First-principles data

DFT-PBE gives Zr3Ru3V2Si [P-6, hexagonal] a ΔE_f of -0.40 eV atom⁻¹.
r2SCAN+rVV10 gives Ba4HgCdSn2 [R-3m] a ΔE_f of -0.70 eV atom⁻¹.
DFT-r2SCAN predicts that Ta2O5 [Pbam, orthorhombic] has a ΔE_f of -2.97 eV atom⁻¹. In experiments on Ta2O5 (phase not stated), the formation enthalpy is -2100 kJ/mol (298 K).
PBE+D3(BJ) gives TaAsBr [R3m, rhombohedral] a ΔE_f of -0.39 eV atom⁻¹.